{"compound": "Si(100)-(2×1), with one H on each dimer atom", "system": "band of the Si-H stretch of SiH bonded to three Si (4 modes per cell) at the reacting site after the step Si-H* + MoCl5 → Si-MoCl4* + HCl, 1.2 nm² cell", "method": "r2SCAN+rVV10", "remark": "the product may have lower forms", "intensity-weighted mean harmonic frequency [cm⁻¹]": 2182, "band position with Morse anharmonic correction [cm⁻¹]": 2103, "harmonic vibrational frequency upon H-to-D isotopic substitution [cm⁻¹]": 1570}
{"compound": "α-cristobalite SiO2(101) with 4.9 single silanols per nm²", "system": "band of the Hf-Cl stretch of Cl bonded to Hf (the lower in wavenumber of 2 such; one mode per cell) at the reacting site after the step O-HfCl3* + N2H4 → O-HfCl2(NHNH2)* + HCl (earlier: HfCl4 binds at O-H and loses Cl as HCl), 1.6 nm² cell", "method": "DFT (PBEsol)", "remark": "such values missed their lab check in r2SCAN+rVV10; the product may have lower forms; less sure, as it couples to atoms that were held", "vibrational frequency in the harmonic approximation [cm⁻¹]": 312}